Compound, Symmetry, Method, Result
half-Heusler ScAuSn, F-43m, r²SCAN, high-frequency relative permittivity 18.2; ionic permittivity 1.65; refr. index 4.27; double refraction 0.000; optical reflectivity at photon energies below E_g 0.385; electronic part of the polarisability (α_el) 13.7 Å³ per formula unit
La2Rh2Au, Cmmm, r²SCAN, electron-phonon coupling strength 0.66; partial λ of the lowest three phonon branches relative to λ_tot 47 %; superconducting T_c 1.6 K; anisotropic superconducting transition temperature 2.3 K; critical temperature T_c estimated with McMillan's equation 1.8 K; Tc (Allen-Dynes) 1.8 K